Computed values

## amorphous SiO2/HfO2 stack with an oxide layer whose cations are 75% magnesium and 25% dysprosium
r²SCAN results
remark: a learned potential made the glass
ΔVth: -0.281 V
added stack thickness Δt: 1.75 Å
energy per cation relative to the crystalline oxide: 0.044 eV

## amorphous SiO2/HfO2 stack with an oxide layer whose cations are 75% tantalum and 25% gadolinium
r²SCAN results
remark: a learned potential made the glass
ΔVth: -0.200 V
added stack thickness Δt: 3.15 Å
energy per cation relative to the crystalline oxide: 0.027 eV

## amorphous SiO2/HfO2 stack with an oxide layer whose cations are 75% boron and 25% lutetium
r²SCAN results
remark: a learned potential made the glass
ΔVth: -0.133 V
added stack thickness Δt: 2.23 Å
energy per cation relative to the crystalline oxide: 0.107 eV

## amorphous SiO2/HfO2 stack with an oxide layer whose cations are 50% actinium and 50% aluminum
r²SCAN results
remark: a learned potential made the glass
ΔVth: -0.325 V
added stack thickness Δt: 2.66 Å
energy per cation relative to the crystalline oxide: -0.267 eV

## amorphous SiO2/HfO2 with an oxide layer of 50% Ca and 50% V
r²SCAN results
remark: a learned potential made the glass
ΔVth: -0.454 V
added stack thickness Δt: 2.82 Å
energy per cation relative to the crystalline oxide: -0.613 eV

## amorphous SiO2/HfO2 stack with an oxide layer whose cations are 50% lithium and 50% zirconium
r²SCAN results
remark: a learned potential made the glass
ΔVth: -0.485 V
added stack thickness Δt: 1.78 Å
energy per cation relative to the crystalline oxide: -0.191 eV

## amorphous SiO2/HfO2 stack with an oxide layer whose cations are 75% dysprosium and 25% vanadium
r²SCAN results
remark: a learned potential made the glass
ΔVth: -0.141 V
added stack thickness Δt: 2.79 Å
energy per cation relative to the crystalline oxide: -0.188 eV

## amorphous SiO2/HfO2 stack with an oxide layer whose cations are 75% ytterbium and 25% calcium
r²SCAN results
remark: a learned potential made the glass
ΔVth: -0.315 V
added stack thickness Δt: 2.36 Å
energy per cation relative to the crystalline oxide: -0.108 eV

## amorphous SiO2/HfO2 stack with an oxide layer whose cations are 50% barium and 50% gallium
r²SCAN results
remark: a learned potential made the glass
ΔVth: -0.695 V
added stack thickness Δt: 2.56 Å
energy per cation relative to the crystalline oxide: -0.844 eV

## amorphous SiO2/HfO2 stack with an oxide layer whose cations are 50% niobium and 50% titanium
r²SCAN results
remark: a learned potential made the glass
ΔVth: -0.101 V
added stack thickness Δt: 2.90 Å
energy per cation relative to the crystalline oxide: 0.075 eV

## amorphous SiO2/HfO2 with an oxide layer of Pm
r²SCAN results
remark: a learned potential made the glass
ΔVth: -0.532 V
added stack thickness Δt: 2.66 Å
energy per cation relative to the crystalline oxide: -0.294 eV

## amorphous SiO2/HfO2 stack with an oxide layer whose cations are 50% cerium and 50% dysprosium
r²SCAN results
remark: a learned potential made the glass
ΔVth: -0.493 V
added stack thickness Δt: 2.77 Å
energy per cation relative to the crystalline oxide: 0.264 eV